First-principles data

monoclinic Al7O10 (space group C2/m, No. 12) / r2SCAN meta-GGA / shear modulus G: 81 GPa / elastic modulus: 204 GPa
cubic Ba2CeRuO6 (space group Fm-3m, No. 225) / r2SCAN meta-GGA / shear modulus G: 65 GPa / elastic modulus: 169 GPa